Calculated properties

[HSE06 ΔSCF on r²SCAN+rVV10 geometries] bare MgO(100) surface, surface Mg atom (bonded to 5 O, and to Cl of the adsorbate; 0.1 Å above the adsorbate-free surface's top heavy atom) beside intact adsorbed AlMe2Cl, θ = 0.71 nm⁻² (remark: its lab check passed, but had no case like this; its calibration, in a metal, may not carry over): magnesium 2p3/2 ionisation energy referred to the adsorbate-free surface's vacuum level after calibration against a single measured line = 53.81 eV
[PBEsol ΔSCF on r²SCAN+rVV10 geometries] β-Si3N4(0001) with 6.0 NH2 and 6.0 NH per nm², Mg atom (bonded to 7 C, and to N of the surface) of intact adsorbed MgCp2, coverage 0.67 per nm² (remark: its lab check passed, but had no case like this; partly dissociated, with a bond stretched by over 18%; its calibration, in a metal, may not carry over): magnesium 2p3/2 ionisation energy referred to the adsorbate-free surface's vacuum level after calibration against a single measured line = 54.51 eV